Computed values

According to vdW-DF-cx, NaHCl₂ [Pnnm] ([010] axis strained uniaxially by +4.5%) (remark: doubtful) has a hole conductivity effective mass (directional harmonic mean) of 1.868 m_0.
According to BLYP, Fe₅Ni₃ intermetallic [I4/mmm] has a magnetization M of 1.90 μB per atom. As measured, Fe0.625Ni0.375 (alloy) has a saturation moment per atom of 1.914 μB (2 K, mean moment, mainly fcc).